| formula | symmetry | theory | result |
|---|---|---|---|
| Pd₈CuP₂ | C2/m, monoclinic | r2SCAN meta-GGA | Pd 4d contribution to N(EF) in states per eV per Pd atom 0.30; Cu 3d contribution to N(EF) in states per eV per Cu atom 0.27; P 3p contribution to N(EF) in states per eV per P atom 0.46 |
| La₄Ir₂Sn₃Ge₂ | C2/m, monoclinic | r2SCAN meta-GGA | La 5d contribution to N(EF) in states per eV per La atom 0.64; La 4f contribution to N(EF) in states per eV per La atom 0.081; Ir 5d contribution to N(EF) in states per eV per Ir atom 0.69; Sn 5s contribution to N(EF) in states per eV per Sn atom 0.030; Sn 5p contribution to N(EF) in states per eV per Sn atom 0.41; Ge 4s contribution to N(EF) in states per eV per Ge atom 0.060 |
| Ca₂YZn₄Si₄ | Immm, orthorhombic | r2SCAN meta-GGA | Ca 3d contribution to N(EF) in states per eV per Ca atom 0.37; Y 4d contribution to N(EF) in states per eV per Y atom 0.97; Zn 3d contribution to N(EF) in states per eV per Zn atom 0.014; Si 3p contribution to N(EF) in states per eV per Si atom 0.23 |
| V₂WCr₃ | Cmmm, orthorhombic | r2SCAN meta-GGA | V 3d contribution to N(EF) in states per eV per V atom 0.82; W 5d contribution to N(EF) in states per eV per W atom 0.36; Cr 3d contribution to N(EF) in states per eV per Cr atom 0.57 |
| CaEu2AsBr3 | P4/mmm | r²SCAN+rVV10 | Ca 3d contribution to N(EF) in states per eV per Ca atom 0.015; Eu 5d contribution to N(EF) in states per eV per Eu atom 0.020; Eu 4f contribution to N(EF) in states per eV per Eu atom 0.14; As 4s contribution to N(EF) in states per eV per As atom 0.00; As 4p contribution to N(EF) in states per eV per As atom 0.023; Br 4p contribution to N(EF) in states per eV per Br atom 0.002 |
| CaRhSb₂ | P4/nmm, tetragonal | r2SCAN meta-GGA | Ca 3d contribution to N(EF) in states per eV per Ca atom 0.35; Rh 4d contribution to N(EF) in states per eV per Rh atom 0.80; Sb 5s contribution to N(EF) in states per eV per Sb atom 0.027; Sb 5p contribution to N(EF) in states per eV per Sb atom 0.46 |
| YFeCuSi₂ | I-4m2, tetragonal | r2SCAN meta-GGA | Y 4d contribution to N(EF) in states per eV per Y atom 0.51; Fe 3d contribution to N(EF) in states per eV per Fe atom 0.86; Cu 3d contribution to N(EF) in states per eV per Cu atom 0.077; Si 3p contribution to N(EF) in states per eV per Si atom 0.17 |
| V₁₂FeGa₃ | Pmmm, orthorhombic | r2SCAN meta-GGA | V 3d contribution to N(EF) in states per eV per V atom 1.22; Fe 3d contribution to N(EF) in states per eV per Fe atom 0.47; Ga 4s contribution to N(EF) in states per eV per Ga atom 0.019; Ga 4p contribution to N(EF) in states per eV per Ga atom 0.19 |
| La₃CoSn₂ | Pnma, orthorhombic | r2SCAN meta-GGA | La 5d contribution to N(EF) in states per eV per La atom 0.57; La 4f contribution to N(EF) in states per eV per La atom 0.055; Co 3d contribution to N(EF) in states per eV per Co atom 0.56; Sn 5s contribution to N(EF) in states per eV per Sn atom 0.007; Sn 5p contribution to N(EF) in states per eV per Sn atom 0.20 |
| ErSi2 | Cmcm | r2SCAN meta-GGA | Er 5d contribution to N(EF) in states per eV per Er atom 0.54; Si 3p contribution to N(EF) in states per eV per Si atom 0.30 |
| TiIrZn₃ | P2₁/m, monoclinic | r2SCAN meta-GGA | Ti 3d contribution to N(EF) in states per eV per Ti atom 0.75; Ir 5d contribution to N(EF) in states per eV per Ir atom 0.21; Zn 3d contribution to N(EF) in states per eV per Zn atom 0.008 |
| SrYMn₂O₆ | Pmn2₁, orthorhombic | r²SCAN+U | Sr 4d contribution to N(EF) in states per eV per Sr atom 0.004; Y 4d contribution to N(EF) in states per eV per Y atom 0.016; Mn 3d contribution to N(EF) in states per eV per Mn atom 0.36; O 2p contribution to N(EF) in states per eV per O atom 0.086 |